Relaxed structures from a DFT study of TaF adsorbed on Al-terminated Al3Ta(110) precovered with 8.6 F per nm²

They can include metastable forms and reference structures, such as a clean host or a free molecule. Learned potentials proposed many of the starting structures, and made any amorphous part.

A slab (Al66F13Ta19), relaxed in rev-vdW-DF2 with the first 48 atoms held:
98
Lattice="10.8783 0 0 -2.7196 12.8247 0 0 0 25" pbc="T T F"
Al 1.36 2.138 6
Al 4.079 2.138 6
Al 6.799 2.138 6
Al 9.518 2.138 6
Al -1.36 6.412 6
Al 1.36 6.412 6
Al 4.079 6.412 6
Al 6.799 6.412 6
Al -1.36 10.687 6
Al 1.36 10.687 6
Al 4.079 10.687 6
Al 6.799 10.687 6
Al 0 0 7.36
Ta 2.72 0 7.36
Al 5.439 0 7.36
Ta 8.159 0 7.36
Ta 0 4.275 7.36
Al 2.72 4.275 7.36
Ta 5.439 4.275 7.36
Al 8.159 4.275 7.36
Al 0 8.55 7.36
Ta 2.72 8.55 7.36
Al 5.439 8.55 7.36
Ta 8.159 8.55 7.36
Al 1.36 2.138 8.72
Al 4.079 2.138 8.72
Al 6.799 2.138 8.72
Al 9.518 2.138 8.72
Al -1.36 6.412 8.72
Al 1.36 6.412 8.72
Al 4.079 6.412 8.72
Al 6.799 6.412 8.72
Al -1.36 10.687 8.72
Al 1.36 10.687 8.72
Al 4.079 10.687 8.72
Al 6.799 10.687 8.72
Ta 0 0 10.079
Al 2.72 0 10.079
Ta 5.439 0 10.079
Al 8.159 0 10.079
Al 0 4.275 10.079
Ta 2.72 4.275 10.079
Al 5.439 4.275 10.079
Ta 8.159 4.275 10.079
Ta 0 8.55 10.079
Al 2.72 8.55 10.079
Ta 5.439 8.55 10.079
Al 8.159 8.55 10.079
Al -1.348 10.692 11.448
Al 6.795 10.68 11.445
Al 4.084 2.15 11.454
Al 9.516 2.127 11.532
Al 1.363 2.158 11.466
Al -1.359 6.407 11.469
Al 1.35 6.411 11.463
Al 4.058 6.415 11.478
Al 6.802 6.419 11.47
Al 1.379 10.704 11.461
Al 4.082 10.693 11.452
Al 6.795 2.116 11.577
Al 5.44 8.595 12.705
Ta 0.024 12.821 12.704
Ta 5.463 12.762 12.724
Ta -0.03 4.284 12.842
Ta 5.414 4.308 12.756
Al 8.135 4.291 12.792
Ta 2.743 8.573 12.764
Ta 8.146 8.58 12.754
Al -2.692 12.717 12.843
Al 2.698 4.291 12.912
Al 0.009 8.632 12.882
Al 2.747 12.823 12.91
Al 1.387 1.913 14.188
Al 4.121 2.08 14.21
Al 1.406 6.545 14.203
Al 6.728 6.498 14.214
Al 9.456 6.569 14.194
Al 4.108 10.707 14.242
Al 4.111 6.462 14.25
Al -1.351 10.733 14.264
Al 6.797 10.658 14.251
Al 1.363 10.76 14.255
F 8.438 1.202 14.553
Al 9.469 2.675 14.698
Al 6.475 3.297 14.871
F -0.427 4.117 15.155
F -0.012 1.702 15.398
F 2.698 2.446 15.387
F 2.652 5.998 15.424
F 8.189 6.025 15.388
F -0.01 6.759 15.372
Ta 5.405 8.583 15.37
F 0.009 10.374 15.476
F 2.669 11.114 15.476
F 8.22 11.099 15.487
F 5.435 2.032 15.64
F 8.017 3.206 15.817
F 5.395 8.563 17.247

A slab (Al66F13Ta19), relaxed in rev-vdW-DF2 with the first 48 atoms held:
98
Lattice="10.8783 0 0 -2.7196 12.8247 0 0 0 25" pbc="T T F"
Al 1.36 2.138 6
Al 4.079 2.138 6
Al 6.799 2.138 6
Al 9.518 2.138 6
Al -1.36 6.412 6
Al 1.36 6.412 6
Al 4.079 6.412 6
Al 6.799 6.412 6
Al -1.36 10.687 6
Al 1.36 10.687 6
Al 4.079 10.687 6
Al 6.799 10.687 6
Al 0 0 7.36
Ta 2.72 0 7.36
Al 5.439 0 7.36
Ta 8.159 0 7.36
Ta 0 4.275 7.36
Al 2.72 4.275 7.36
Ta 5.439 4.275 7.36
Al 8.159 4.275 7.36
Al 0 8.55 7.36
Ta 2.72 8.55 7.36
Al 5.439 8.55 7.36
Ta 8.159 8.55 7.36
Al 1.36 2.138 8.72
Al 4.079 2.138 8.72
Al 6.799 2.138 8.72
Al 9.518 2.138 8.72
Al -1.36 6.412 8.72
Al 1.36 6.412 8.72
Al 4.079 6.412 8.72
Al 6.799 6.412 8.72
Al -1.36 10.687 8.72
Al 1.36 10.687 8.72
Al 4.079 10.687 8.72
Al 6.799 10.687 8.72
Ta 0 0 10.079
Al 2.72 0 10.079
Ta 5.439 0 10.079
Al 8.159 0 10.079
Al 0 4.275 10.079
Ta 2.72 4.275 10.079
Al 5.439 4.275 10.079
Ta 8.159 4.275 10.079
Ta 0 8.55 10.079
Al 2.72 8.55 10.079
Ta 5.439 8.55 10.079
Al 8.159 8.55 10.079
Al -1.351 10.677 11.44
Al 1.354 10.685 11.446
Al 1.357 2.122 11.539
Al 4.086 2.115 11.535
Al 6.802 2.149 11.46
Al 9.514 2.165 11.459
Al -1.359 6.413 11.469
Al 1.351 6.416 11.474
Al 4.073 6.415 11.468
Al 6.815 6.407 11.478
Al 4.065 10.72 11.467
Al 6.811 10.71 11.464
Ta 8.159 0.018 12.728
Al 5.439 8.583 12.704
Ta 0.003 12.74 12.678
Ta 0.004 4.295 12.842
Al 2.716 4.346 12.8
Ta 5.431 4.266 12.762
Ta 2.738 8.588 12.753
Ta 8.135 8.578 12.762
Al 8.154 4.293 12.909
Al -0.005 8.674 12.882
Al 2.729 12.823 12.893
Al 8.159 12.773 12.862
Al 9.522 1.953 14.198
Al 6.767 2.109 14.231
Al 6.752 6.435 14.248
Al 4.134 6.461 14.226
Al 1.41 6.631 14.204
Al 9.457 6.578 14.198
Al 4.119 10.678 14.249
Al 6.763 10.682 14.251
Al -1.359 10.793 14.267
Al 1.368 10.795 14.263
F 2.745 1.49 14.51
Al 4.17 2.877 14.692
Al 1.362 2.845 14.763
F 0.318 4.224 15.207
F 0.098 1.733 15.427
F 8.196 2.442 15.415
F 8.225 5.994 15.414
F 2.658 6.053 15.393
F -0.011 6.82 15.364
Ta 5.452 8.561 15.366
F 0.005 10.399 15.482
F 2.709 11.113 15.476
F 8.179 11.115 15.477
F 5.386 1.876 15.584
F 2.788 3.333 15.864
F 5.436 8.549 17.242

A slab (Al66F13Ta19), relaxed in rev-vdW-DF2 with the first 48 atoms held:
98
Lattice="10.8783 0 0 -2.7196 12.8247 0 0 0 25" pbc="T T F"
Al 1.36 2.138 6
Al 4.079 2.138 6
Al 6.799 2.138 6
Al 9.518 2.138 6
Al -1.36 6.412 6
Al 1.36 6.412 6
Al 4.079 6.412 6
Al 6.799 6.412 6
Al -1.36 10.687 6
Al 1.36 10.687 6
Al 4.079 10.687 6
Al 6.799 10.687 6
Al 0 0 7.36
Ta 2.72 0 7.36
Al 5.439 0 7.36
Ta 8.159 0 7.36
Ta 0 4.275 7.36
Al 2.72 4.275 7.36
Ta 5.439 4.275 7.36
Al 8.159 4.275 7.36
Al 0 8.55 7.36
Ta 2.72 8.55 7.36
Al 5.439 8.55 7.36
Ta 8.159 8.55 7.36
Al 1.36 2.138 8.72
Al 4.079 2.138 8.72
Al 6.799 2.138 8.72
Al 9.518 2.138 8.72
Al -1.36 6.412 8.72
Al 1.36 6.412 8.72
Al 4.079 6.412 8.72
Al 6.799 6.412 8.72
Al -1.36 10.687 8.72
Al 1.36 10.687 8.72
Al 4.079 10.687 8.72
Al 6.799 10.687 8.72
Ta 0 0 10.079
Al 2.72 0 10.079
Ta 5.439 0 10.079
Al 8.159 0 10.079
Al 0 4.275 10.079
Ta 2.72 4.275 10.079
Al 5.439 4.275 10.079
Ta 8.159 4.275 10.079
Ta 0 8.55 10.079
Al 2.72 8.55 10.079
Ta 5.439 8.55 10.079
Al 8.159 8.55 10.079
Al 4.064 2.146 11.441
Al -1.341 10.695 11.45
Al 4.085 10.702 11.439
Al 6.795 10.693 11.439
Al 1.345 2.145 11.452
Al 6.79 2.125 11.541
Al 9.512 2.132 11.532
Al -1.35 6.413 11.472
Al 1.361 6.406 11.48
Al 4.066 6.409 11.466
Al 6.799 6.417 11.472
Al 1.387 10.707 11.486
Ta 2.718 0.003 12.708
Ta 5.396 4.277 12.742
Al 5.495 8.618 12.708
Ta 8.159 8.588 12.739
Ta 5.44 12.788 12.706
Ta -0.053 4.284 12.842
Al 8.118 4.306 12.805
Al 5.442 0.084 12.862
Al 2.663 4.214 12.853
Al 0.031 8.642 12.885
Ta 2.841 8.568 12.933
Al 8.161 12.726 12.856
Al 1.35 1.933 14.186
Al 4.085 2.071 14.212
Al 4.102 6.123 14.233
Al 1.367 6.508 14.223
Al 6.647 6.588 14.204
Al 9.392 6.6 14.207
Al 6.687 10.638 14.217
Al 4.081 10.959 14.201
Al -1.454 10.662 14.274
Al 1.269 10.871 14.284
F 8.398 1.274 14.528
Al 9.458 2.72 14.718
Al 6.468 3.262 14.851
F -0.447 4.153 15.194
Ta 4.536 8.544 15.202
F -0.043 1.721 15.416
F 2.674 2.451 15.391
F 2.581 5.811 15.397
F 8.06 6.133 15.409
F -0.056 6.764 15.375
F 2.608 11.262 15.449
F -0.068 10.404 15.495
F 8.059 10.971 15.499
F 5.415 2.027 15.644
F 7.988 3.244 15.835
F 3.638 8.525 16.855

A slab (Al66F13Ta19), relaxed in rev-vdW-DF2 with the first 48 atoms held:
98
Lattice="10.8783 0 0 -2.7196 12.8247 0 0 0 25" pbc="T T F"
Al 1.36 2.138 6
Al 4.079 2.138 6
Al 6.799 2.138 6
Al 9.518 2.138 6
Al -1.36 6.412 6
Al 1.36 6.412 6
Al 4.079 6.412 6
Al 6.799 6.412 6
Al -1.36 10.687 6
Al 1.36 10.687 6
Al 4.079 10.687 6
Al 6.799 10.687 6
Al 0 0 7.36
Ta 2.72 0 7.36
Al 5.439 0 7.36
Ta 8.159 0 7.36
Ta 0 4.275 7.36
Al 2.72 4.275 7.36
Ta 5.439 4.275 7.36
Al 8.159 4.275 7.36
Al 0 8.55 7.36
Ta 2.72 8.55 7.36
Al 5.439 8.55 7.36
Ta 8.159 8.55 7.36
Al 1.36 2.138 8.72
Al 4.079 2.138 8.72
Al 6.799 2.138 8.72
Al 9.518 2.138 8.72
Al -1.36 6.412 8.72
Al 1.36 6.412 8.72
Al 4.079 6.412 8.72
Al 6.799 6.412 8.72
Al -1.36 10.687 8.72
Al 1.36 10.687 8.72
Al 4.079 10.687 8.72
Al 6.799 10.687 8.72
Ta 0 0 10.079
Al 2.72 0 10.079
Ta 5.439 0 10.079
Al 8.159 0 10.079
Al 0 4.275 10.079
Ta 2.72 4.275 10.079
Al 5.439 4.275 10.079
Ta 8.159 4.275 10.079
Ta 0 8.55 10.079
Al 2.72 8.55 10.079
Ta 5.439 8.55 10.079
Al 8.159 8.55 10.079
Al 1.37 2.102 11.509
Al 4.105 2.116 11.502
Al 9.539 2.149 11.45
Al 6.828 2.157 11.451
Al 1.364 6.402 11.46
Al 4.09 6.439 11.518
Al 6.798 6.407 11.457
Al 9.504 6.386 11.475
Al -1.368 10.705 11.454
Al 1.357 10.689 11.452
Al 4.064 10.735 11.462
Al 6.786 10.701 11.486
Ta 8.189 0.024 12.729
Al 2.747 4.261 12.725
Al -0.105 8.557 12.681
Ta 0.042 12.784 12.689
Al 5.469 0.054 12.824
Ta 0.052 4.237 12.767
Ta 5.456 4.26 12.759
Ta 8.142 8.556 12.76
Al 0.037 0.011 12.887
Al 8.199 4.291 12.902
Al 5.469 8.534 12.931
Ta 2.513 8.549 12.976
Al 6.801 2.105 14.217
Al 9.599 2.102 14.226
Al 1.35 6.195 14.196
Al 6.901 6.427 14.244
Al -1.156 10.639 14.205
Al 1.414 10.976 14.221
Al 4.236 6.153 14.284
Al -1.229 6.52 14.25
F 4.226 9.476 14.25
Al 7.015 10.687 14.293
F 2.748 1.52 14.456
Al 4.435 11.354 14.647
Al 1.337 2.858 14.695
Al 4.198 2.909 14.7
Ta 0.704 8.583 15.189
F 8.194 2.444 15.422
F 2.835 5.947 15.41
F 8.26 6.09 15.466
F 5.517 6.755 15.479
F 8.406 11.048 15.475
F 2.885 11.309 15.526
F 0.124 1.869 15.593
F 5.39 1.867 15.572
F 5.779 10.73 15.721
F 2.76 3.328 15.845
F 1.515 8.62 16.889

A slab (Al66F12Ta18), relaxed in rev-vdW-DF2 with the first 48 atoms held:
96
Lattice="10.8783 0 0 -2.7196 12.8247 0 0 0 25" pbc="T T F"
Al 1.36 2.138 6
Al 4.079 2.138 6
Al 6.799 2.138 6
Al 9.518 2.138 6
Al -1.36 6.412 6
Al 1.36 6.412 6
Al 4.079 6.412 6
Al 6.799 6.412 6
Al -1.36 10.687 6
Al 1.36 10.687 6
Al 4.079 10.687 6
Al 6.799 10.687 6
Al 0 0 7.36
Ta 2.72 0 7.36
Al 5.439 0 7.36
Ta 8.159 0 7.36
Ta 0 4.275 7.36
Al 2.72 4.275 7.36
Ta 5.439 4.275 7.36
Al 8.159 4.275 7.36
Al 0 8.55 7.36
Ta 2.72 8.55 7.36
Al 5.439 8.55 7.36
Ta 8.159 8.55 7.36
Al 1.36 2.138 8.72
Al 4.079 2.138 8.72
Al 6.799 2.138 8.72
Al 9.518 2.138 8.72
Al -1.36 6.412 8.72
Al 1.36 6.412 8.72
Al 4.079 6.412 8.72
Al 6.799 6.412 8.72
Al -1.36 10.687 8.72
Al 1.36 10.687 8.72
Al 4.079 10.687 8.72
Al 6.799 10.687 8.72
Ta 0 0 10.079
Al 2.72 0 10.079
Ta 5.439 0 10.079
Al 8.159 0 10.079
Al 0 4.275 10.079
Ta 2.72 4.275 10.079
Al 5.439 4.275 10.079
Ta 8.159 4.275 10.079
Ta 0 8.55 10.079
Al 2.72 8.55 10.079
Ta 5.439 8.55 10.079
Al 8.159 8.55 10.079
Al -1.361 6.42 11.442
Al 1.362 6.425 11.434
Al -1.349 10.681 11.431
Al 1.363 10.681 11.44
Al 1.346 2.119 11.518
Al 4.07 2.128 11.52
Al 6.797 2.149 11.455
Al 9.512 2.15 11.453
Al 4.078 6.424 11.451
Al 6.805 6.412 11.451
Al 4.068 10.706 11.489
Al 6.797 10.706 11.466
Al 2.714 4.352 12.749
Ta 8.177 8.562 12.737
Ta -0.03 12.795 12.696
Al 5.406 0.03 12.825
Ta 0.017 4.273 12.773
Ta 5.423 4.279 12.757
Ta 2.712 8.55 12.76
Ta 5.408 12.82 12.753
Al 10.844 0 12.879
Al 8.163 4.306 12.878
Al 5.506 8.489 12.853
Al 0.008 8.589 13.172
Al -1.332 6.406 14.141
Al 1.343 6.409 14.125
Al -1.362 10.746 14.121
Al 1.278 10.873 14.111
Al 6.744 2.121 14.211
Al 9.566 2.112 14.221
Al 4.139 6.311 14.222
Al 6.833 6.396 14.246
Al 6.832 10.699 14.274
F 2.703 1.549 14.479
F 3.773 9.432 14.545
Al 4.2 11.209 14.629
Al 1.311 2.871 14.684
Al 4.168 2.965 14.709
F 8.155 2.451 15.404
F 2.713 6.187 15.416
F 8.216 6.128 15.466
F 5.457 6.772 15.464
F 8.25 11.002 15.468
F 2.547 11.283 15.469
F 0.091 1.895 15.589
F 5.343 1.899 15.58
F 5.597 10.695 15.712
F 2.725 3.4 15.834
